[a mean-field microkinetic model on optB88-vdW//rev-vdW-DF2 (worse than guessing on published processes)] thermal ALD of Ir on Ir(211) from Ir(EtCp)(chd), then O3, then H2, doses: 10 Pa for 2 s then 100 Pa for 10 s then 100 Pa for 10 s, with 5 s purges, chd: 1,3-cyclohexadiene (remark: this model missed its lab check; every site acts as a step edge in the model; the precursor already loosens a ligand as it lands; the model has no sink for the precursor's carbon, so any that stays limits growth; self-limited growth; growth that counts as self-limited may still rise with the dose): net per-cycle Ir growth at 200 °C = 7.5 atoms/nm², net per-cycle Ir growth at 300 °C = 7.5 atoms/nm²